Simulation summary

RPBE//rev-vdW-DF2 predicts that the dissociation of adsorbed N2H4 into 2 adsorbed NH2 on Ru(10-15) with 5.9 preadsorbed C2H5 per nm² (periodic surface cell of 1.35 square nanometres) (remark: the layer has a lower arrangement that the search missed; the layer rearranges into a higher form than its reference, and a lower one may exist; the search may have missed a lower arrangement of the layer; any barrier to entering the layer is left out) has an apparent activation barrier, referenced to the gas-phase reactant of 0.91 eV.